First-principles data

Calculations on the chromium manganese selenide CrMnSe2 (P4/mmm, No. 123) with SevenNet-l3i5 (machine-learned potential) yield a formation enthalpy of -0.31 eV atom⁻¹.

Calculations on the indium scandium lanthanum oxide In2ScLaO6 (P-6m2, No. 187) with HSE06 yield a computed minimum direct energy gap of 3.012 eV.

Calculations on cadmoselite (CdSe) (-1% uniaxial strain parallel to [0001]) with LDA yield a total energy per atom referenced to zero strain of 0.590 meV per atom and a σ (uniaxial, tension positive) of -0.638 GPa.

Calculations on ordered Sn0.5Ge0.5Te (Cm, No. 8) with PBE yield a lowest zone-center optical phonon frequency (negative if imaginary) of 68.01 1/cm.

Calculations on Heusler AuCuZn2 (Fm-3m) (-1% uniaxial strain along [111]) with PBE (remark: doubtful) yield a total energy per atom referenced to zero strain of 0.438 meV per atom and a σ (uniaxial, tension positive) of -1.146 GPa.

With PBE+rVV10L, we obtain for CoNiGeSi (P21) an average DOS within approximately ±0.2 eV of the Fermi level of 0.439 states/eV per atom.

With PBEsol, we obtain for CdZnSe2 (P-4m2) an electron effective mass m* of 0.07 m0.

Calculations on LaLuGa2O6 (I-42m) with r2SCAN yield an electron effective mass m* of 0.84 m0.

Calculations on CaCN2 (R-3m, No. 166) (+2.4% uniaxial strain parallel to [11-20]) with HSE06@PBE yield a computed E_gap of 4.63 eV.

With PBE, we obtain for HfO2 (Pca21) (remark: doubtful: it includes the strain energy of another functional's geometry) a formation enthalpy of -3.40 eV atom⁻¹. Experimentally, HfO2 (phase not stated) has a formation enthalpy of -271 kcal/mol, or -3.92 eV/atom (298 K).

With LDA+SOC, we obtain for the tin cadmium sulfide Sn2CdS3 (P-3m1, No. 164) (at the lattice parameters of Sn2GeS3) (remark: doubtful: the gap is so narrow that the bands may be crossed or inverted) a computed E_gap of 0.06 eV.

Calculations on SrPbRu2O6 (I-42m) (-0.5% biaxial strain in the (110) plane) with PBEsol yield a strain perpendicular to the (110) plane of 0.446 %.

With LDA, we obtain for B2 ScAl (Pm-3m) (remark: without LO-TO splitting) a highest optical phonon frequency at Γ of 296 1/cm.

With r2SCAN, we obtain for BaSrTi2O6 (Amm2) (on the lattice of BaCaTi2O6) an electron effective mass m* of 0.66 m0.

With PBEsol, we obtain for the strontium rhodium tantalum oxide Sr4RhTaO8 (C2/m, No. 12) a lattice parameter along the a axis of 13.10 Å, a lattice constant b of 3.985 Å, a c-axis lattice parameter of 7.836 Å, a density of 6.485 g/cc, an average nearest-neighbor distance of 2.111 Å and a conventional unit cell angle β of 107.4 deg.

With LDA, we obtain for Sb2S3 (R-3m) (+0.75% biaxial strain in the (0001) plane) a lowest zone-center optical phonon frequency (negative if imaginary) of 63.59 1/cm.